First-principles data

Ga1 In1 Te2 in #166, (11-20) slab, 8.5-Å-thick slab; GGA-PBE; work function φ 4.41 eV
Cd3 S1 Se2 in #164; SCAN (remark: doubtful); D(E) averaged from about 0.4 eV below to about 0.4 eV above E_F 0.084 states/eV per atom
Mo1 Ti1 in #65, (010) slab, 7.0-Å-thick slab; GGA-PBE; D(E) averaged from about 0.2 eV below to about 0.2 eV above E_F 1.278 states/eV per atom
Al1 Ga1 Te2 in #156, atomically thin sheet, 2 layers thick; PBE+D3(BJ) (remark: doubtful); electron affinity (EA) 3.51 eV
Al4 Bi2 P1 Sb1 in #156; GGA-PBE; atomic volume 29.1 Å^3/atom
ZrNb in P21/m, (001) surface, 17.0 Å film; GGA-PBE (remark: doubtful: it includes the strain energy of another functional's geometry); surface formation energy 1.63 J m⁻²
Ru1 Si1 Ti1 in #62, aluminum-on-silicon substitution, x_Al = 25%; GGA-PBEsol (remark: doubtful: the average over energy may be far from the value at the Fermi level itself, and can even change the other way); D(E) averaged from about 0.4 eV below to about 0.4 eV above E_F 0.594 states/eV per atom
beta′-AgCd; WC; D(E) averaged from about 0.4 eV below to about 0.4 eV above E_F 0.282 states/eV per atom